Calculated properties

Task: estimate the r2SCAN with HSE06 band edges result for the point defect Au_{i} in hafnium zirconate (HfZrO4) [Cmmm] (remark: a lower state may be missing; spin-orbit coupling matters here, and is left out; less sure for a partly filled d or f shell; the carriers may be the host's own; an unsure finite-size correction; a charge may not be stable; the host's gap may be too narrow).
Answer: (+4/+3) charge transition level above the VBM 0.81 eV and (+4/+3) charge transition level below the CBM 4.49 eV

Q: What does r²SCAN give for the Ga_{Si}-Zr_{Si} associate in alpha-quartz silicon dioxide [P3221] (μ_tot(q = 0) = 1 μB, μ_tot(q = -1) = 0 μB) (remark: the pair isn't bound at some charges; this method missed its lab check)?
A: The (0/-1) charge transition level above the VBM is 0.96 eV and the (0/-1) charge transition level below the CBM is 5.65 eV.

Task: estimate the PBEsol on HSE06 geometries result for the Ca_{Hf}-N_{O} associate in monoclinic hafnium dioxide (charge -2, spin 1/2, on the O site with 4 Hf at a mean 2.20 Å, about C1 symmetry, nucleus: O with 4 Hf at 2.11 to 2.30 Å, 2.6 Å from the atom with the most spin) (remark: the sign means little, as η is near 1).
Answer: C_Q(¹⁷O) -0.77 MHz

Q: What does binary-encounter-Bethe (BEB) theory on Hartree-Fock orbitals with an ωB97M-V threshold give for gaseous AlH(SiMe3) (name: hydrido(trimethylsilyl)aluminium) (remark: this method missed its lab check)?
A: The total electron-impact ionization cross section at the peak is 16.5 Å².

Q: What does r²SCAN give for Cl_{i} migration in hafnium metal (Hf) [P63/mmc] (at the highest-energy saddle point for 3D diffusion, Cl coordinated by 6 Hf)?
A: The partial charge on chlorine from Bader analysis is -1.19 e and the chlorine atomic volume V from Bader partitioning is 17.8 Å3.

Task: estimate the r²SCAN result for near-interfacial H_i defect in an a-Al2O3/a-SiO2 stack (amorphous SiO2 layer, 4.7 Å away from interface 1, bonded to 1 oxygen when the charge is +1 and to 1 silicon when it is -1) (remark: one site in one model; includes a wider rearrangement of the stack; the H stays a proton, with its electrons on the stack's own atoms; not converged with the cell's size; the same calculation in HSE06 missed its lab check).
Answer: effective U for charge state 0 -1.06 eV

Q: What does r²SCAN give for the point defect Pb_{Zn} in MgZnO2 [Pmc21] (ordered alloy)?
A: The r_min(Pb–O), charge state q = +2 is 2.07 Å, the off-centre displacement of the Pb atom at charge +2 is 0.09 Å, the r_min(Pb–O), charge state q = +1 is 2.18 Å and the off-centre displacement of the Pb atom at charge +1 is 0.03 Å.

Task: estimate the rev-vdW-DF2 result for Al/Ru-terminated RuAl(110) with adsorbed CHCCCC.
Answer: sum of net atomic Bader charges over the adsorbate -2.30 e, Δφ on adsorption at 1.01 nm² per adsorbate -0.01 eV and highest harmonic wavenumber of the adsorbate 3035 cm-1